DFT-PBE predicts that LuGe2NbO8 in I-4m2 has a volume of 12.0 Å³ per atom.